Calculated properties

- an O vacancy with added H near the interface of amorphous HfO2 on amorphous In3GaZn2O8, 0.0 Å into the amorphous HfO2 from interface 2: TASK (remark: one site in one model; the glass itself may hold the carrier; the passivant doesn't stay bonded at the defect; includes a wider rearrangement of the stack; the same calculation in HSE06 missed its lab check) ε(+3/+1) − E_VBM, a-In3GaZn2O8 2.00 eV